Task: estimate the r2SCAN on HSE06 geometries result for Al-site Pd in 2H-AlN (charge +2, spin 1/2, about Cs symmetry, nucleus: N with 3 Al at 1.90 to 1.95 Å and 1 Pd at 1.98 Å, 1.98 Å from the atom with the most spin, mean of 2 alike).
Answer: quadrupolar coupling constant CQ for nitrogen-14 3.61 MHz and spin-up minus spin-down electron count in the atom's Voronoi cell 0.229 electrons

Task: estimate the r2SCAN on HSE06 geometries result for O on N's site next to a vacancy of B in h-BN [P63/mmc] (at the measured lattice, charge 0, spin 1, about C2v symmetry, nucleus: N with 3 B at 1.44 to 1.45 Å, 2.37 Å from the atom with the most spin, mean of 2 alike).
Answer: quadrupolar coupling constant CQ for nitrogen-14 -0.27 MHz and spin-up minus spin-down electron count in the atom's Voronoi cell 0.047 electrons